Ba$_4$Pd$_4$Li$_3$CuZn$_4$ in R3m, no. 160; DFT-PBEsol; lowest zone-center optical phonon frequency (negative if imaginary) 44.55 cm^-1
CrFe$_2$Al in P4/mmm, no. 123; DFT-PBEsol; enthalpy of formation -0.2 eV per atom
NbAg$_2$ in Immm, no. 71; LDA+SOC (remark: doubtful: it includes the strain energy of another functional's geometry); enthalpy of formation 0.3 eV per atom
ScZrBi in I4/mmm, no. 139, under biaxial strain of -4.5% in the (110) plane, other dimensions fixed; revTPSS; density of electronic states g(E) within roughly 0.2 eV on either side of the Fermi level 0.950 states/eV per atom
Zr$_3$Pd$_2$NiAl$_3$ in P$\bar{6}$2m, no. 189; TPSS; density of electronic states g(E) within roughly 0.2 eV on either side of the Fermi level 0.492 states/eV per atom
FeCo$_6$Pt$_7$ in C2/m, no. 12, biaxially strained by +1% in the (001) plane; PET-OMat-S (machine-learned potential); E$_{strain}$ 2.405 meV atom⁻¹; direction-averaged in-plane stress σ$_{ip}$ (positive for tension) 2.842 GPa
MgZnS$_2$ in P$\bar{4}$m2, no. 115; DFT-PBEsol (remark: without LO-TO splitting); highest optical phonon frequency at Γ 349 cm^-1
α-BiFeO$_3$, sheared by +6.75% between the [1$\bar{1}$00] and [0001] axes; DFT-HSE06; total magnetic moment per atom 0.0 μ_B/atom; vs experiment: BiFeO3 (perovskite): saturation moment per atom 0.01 μB (in a saturating field, 5 K, weak ferromagnetism of canted antiferromagnet, epitaxial film, SQUID magnetometry)
C4H10Cl2N6O4Zn in P21/c; DFT-r2SCAN; static dielectric constant ε$_0$ 5
Pb$_2$CdO$_2$I$_2$ in C2/m, no. 12; rVV10; bulk modulus 34 GPa
PbMnZnF$_6$ in P312, no. 149; BEEF-vdW (remark: doubtful); hole effective mass m$_h$* harmonically averaged over directions 5.156 m_0
Na$_2$SnBr$_4$ in Cmmm, no. 65; DFT-r2SCAN (remark: doubtful); hole effective mass m$_h$* harmonically averaged over directions 1.346 m_0